* m-HfO2 (111) twin boundary: r2SCAN meta-GGA shortest Hf-Hf distance 3.25 Å, shortest Hf-O distance 1.97 Å, shortest O-O distance 2.42 Å